| formula | symmetry | theory | result |
|---|---|---|---|
| Li2TlCrF8 | Cmmm | r2SCAN+U shifted to the HSE06 gap | refractive index for 589 nm light polarised parallel to the a-axis 1.64; refractive index for 589 nm light polarised parallel to the b-axis 1.52; nc(589 nm) 1.61 |
| Cr2VS4 | C2/m, No. 12 | r2SCAN shifted to the HSE06 gap | index of refraction at 589 nm for light polarized 22° from the c-axis 3.83; real part of the refractive index at 589 nm with the electric field 22° off the b axis 4.13; refractive index at 589 nm for light polarized almost perpendicular to the bc plane 4.52 |
| Na2PaUS6 | P21/c, No. 14 | r2SCAN shifted to the HSE06 gap | principal refractive index at 589 nm (5° from a) 2.91; n (λ = 589 nm, E nearly ⊥ ab) 2.98; refractive index for 589 nm light polarised parallel to the b-axis 2.99 |
| CaGd4O7 | P-1, No. 2 | r2SCAN shifted to the HSE06 gap | real part of the refractive index at 589 nm with the electric field 50° off the b axis 1.97; index of refraction at 589 nm for light polarized 32° from the c-axis 2.01; refractive index at 589 nm for light polarized almost perpendicular to the bc plane 2.02 |
| VP4O12 | C2/m, No. 12 | r2SCAN+U shifted to the HSE06 gap | refractive index for 589 nm light polarised parallel to the b-axis 1.57; index of refraction at 589 nm for light polarized 32° from the c-axis 1.58; principal refractive index at 589 nm (19° from a) 1.82 |
| Rb2SmInI6 | R3, No. 146 | r2SCAN+rVV10 shifted to the HSE06 gap | no(589 nm) 2.15; nc(589 nm) 2.10 |
| MgV2O4 | P1 | r2SCAN+U shifted to the HSE06 gap | index of refraction at 589 nm for light polarized 17° from the c-axis 2.13; principal refractive index at 589 nm (59° from a) 2.16; real part of the refractive index at 589 nm with the electric field 33° off the b axis 2.23 |
| Fr4HfTe4 | I-42m, No. 121 | r2SCAN+rVV10 shifted to the HSE06 gap | no(589 nm) 2.26; nc(589 nm) 2.27 |
| NaIBr3 | P-1, No. 2 | r2SCAN+rVV10 shifted to the HSE06 gap | index of refraction at 589 nm for light polarized 19° from the c-axis 1.73; real part of the refractive index at 589 nm with the electric field 28° off the b axis 3.05; principal refractive index at 589 nm (46° from a) 3.19 |
| Cs3Sb2Br6Cl3 | P-3m1, No. 164 | r2SCAN+rVV10 shifted to the HSE06 gap | no(589 nm) 2.30; nc(589 nm) 2.28 |
| Ag3AuSe2 | R32 | r2SCAN shifted to the HSE06 gap | no(589 nm) 3.60; nc(589 nm) 4.29 |
| BaVAs2O8 | P21/c, No. 14 | r2SCAN+U shifted to the HSE06 gap | index of refraction at 589 nm for light polarized 12° from the c-axis 1.79; refractive index for 589 nm light polarised parallel to the b-axis 1.84; principal refractive index at 589 nm (37° from a) 1.85 |
| MgCd5As2Cl6 | P-3m1, No. 164 | r2SCAN+rVV10 shifted to the HSE06 gap | no(589 nm) 2.24; nc(589 nm) 2.31 |
| C7H5BrO2 | P21/c, No. 14 | r2SCAN+rVV10 shifted to the HSE06 gap | refractive index for 589 nm light polarised parallel to the b-axis 1.78; principal refractive index at 589 nm (7° from a) 2.00; n (λ = 589 nm, E nearly ⊥ ab) 2.12 |
| VOF3 | Cm | r2SCAN+rVV10 shifted to the HSE06 gap | index of refraction at 589 nm for light polarized 37° from the c-axis 1.80; refractive index for 589 nm light polarised parallel to the b-axis 1.89; principal refractive index at 589 nm (34° from a) 1.99 |
| C6H18Cl4P2Si | P21/c, No. 14 | r2SCAN+rVV10 shifted to the HSE06 gap | principal refractive index at 589 nm (44° from a) 1.75; refractive index for 589 nm light polarised parallel to the b-axis 1.75; index of refraction at 589 nm for light polarized 32° from the c-axis 1.77 |